Computed values

At the ωB97M-V/SMD//B3LYP-D4 level, the aqueous reaction H3PO4 + Si(OH)3(NHSi(OH)3) → Si(OH)3(NH2) + Si(OH)3(OP(O)(OH)2) (in pure water, 1 M undissociated molecules, continuum solvation only) (remark: checked against only a few measurements) shows a Gibbs energy of reaction at 25 °C of -34.0 kJ/mol and an electronic energy of reaction of -31.4 kJ/mol. At the r2SCAN level, Ge (Fd-3m) with P on 0.781% of the Ge sites (3.4×10²⁰ cm⁻³) (periodic array of neutral dopants, at the undoped r2SCAN lattice, site symmetry -43m) (remark: not checked against measurements) shows a mean nearest-neighbor distance of P of 2.433 Å, a displacement of P from the lattice site of 0.00 Å and a mean nearest-neighbor distance of the replaced atom in the undoped host of 2.458 Å. At the optB86b-vdW on r²SCAN geometries level, solute Ti atoms in hexagonal TaSi2 (space group P6_222) (chemical potentials bounded by the elemental phases or spontaneous vacancy formation, competing compounds not considered) (remark: not checked against measurements) shows an equilibrium activation energy of diffusion as an interstitial, from its most stable site (Ta-rich) of 5.35 eV and an equilibrium activation energy of diffusion as an interstitial, from its most stable site (Si-rich) of 6.71 eV. According to rev-vdW-DF2 on r²SCAN+rVV10 geometries, the reaction Si-O + H2 → Si-H + H-O of one molecule with one Si-O bond in carbon-doped oxide (SiCOH) with one CH3 for every three Si (amorphous Si30C10O55H30 model) (one typical bond, r = 1.6 Å, θ(Si–O–Si) = 164°, nearest neighbors of attacked Si: 4 O, of leaving O: 2 Si) (remark: the same calculation in r2SCAN+rVV10 missed its lab check on reaction energies; the glass is a bond-switching model) has a reaction energy (from the free gas and the empty glass, negative if favourable) of 1.23 eV. At the r²SCAN+rVV10 level, the reaction AsH2C(CH3)3(g) → AsHC(CH3)3* + H* (dissociative adsorption) at the two atoms of one dimer (bare Si and bare Si) on clean Si(001)-(2×1) (surface supercell of 2.36 nm²) shows a length of the new As-Si bond in the product of 2.38 Å and a length of the new H-Si bond in the product of 1.49 Å. At the DD-PBE0 + transition-state theory with r²SCAN prefactors level, H interstitial in an amorphous In-Ga mixed oxide (In:Ga = 1:5 by moles of metal) (180-atom supercell, sample 2) (remark: a learned potential made the glass; the activation energy is too high, to judge by measurements) shows an activation energy of the defect's diffusivity (charge +1, 100 to 400 °C) of 1.21 eV and a log10 of the diffusivity's Arrhenius prefactor in cm²/s (charge +1, 100 to 400 °C) of -2.6. At the r²SCAN+rVV10 level, the HO2 adsorption complex on clean Cu(111) (non-dissociative adsorption, θ = 1.14 nm⁻²) (remark: this method missed its lab check; at best metastable, as a reacted form is lower in r2SCAN+rVV10) shows an adsorption energy (negative if bound) of -1.93 eV. At the r²SCAN+rVV10 level, a single Ir adatom on bare GaN(10-10) shows a distance to the nearest N atom (at its lowest site) of 1.89 Å, a height above the clean surface's outermost atom (at its lowest site) of 1.55 Å, a Bader charge (at its lowest site) of -0.05 e and a magnitude of its Hirshfeld spin moment (at its lowest site) of 0.90 μB. According to r²SCAN+rVV10, tetragonal (P42/nmc) ZrO2 with Sc on 6.25% of the cation sites and Ta on 6.25% of the cation sites (stress-free, one quasi-random Zr28Sc2Ta2O64 cell) has an effective coordination number of Sc of 6.3, a mean bond length of Sc of 2.158 Å, an effective coordination number of Zr of 6.6, a mean bond length of Zr of 2.150 Å, an effective coordination number of Ta of 5.4 and a mean bond length of Ta of 1.994 Å. At the HSE06 level, the Cr(Ga) defect in β-Ga2O3 (charge +1, spin 1, on the Ga site with 6 O at a mean 2.00 Å, about Cs symmetry) shows a net spin on all the Cr atoms of 2.02 electrons, a net spin on all the Ga atoms of 0.03 electrons and a net spin on all the O atoms of -0.05 electrons. According to transition-state theory on rev-vdW-DF2//r²SCAN+rVV10, the reaction MoOCl4 → MoOCl3* + Cl* at a full inhibitor layer of 3-hexyne (bound by hexyne → C6H9* + ½ H2; 3.3 per nm²), less one molecule per cell, on bare Mo(110) surface (A = 1.54 nm², P = 10 Pa) (remark: not checked against measurements; an upper limit; with estimated vibrations) has a log10 of the reaction probability per collision (400 °C) of 0.0. At the r²SCAN+rVV10 level, wurtzite GaN with Mg on 16.7% of the cation sites and Zr on 16.7% of the cation sites ((0001) film at 0% biaxial strain, one quasi-random Ga32Mg8Zr8N48 cell) (remark: this method missed its lab check) shows an optical permittivity perpendicular to c of 5.75 and an optical permittivity along c of 5.91.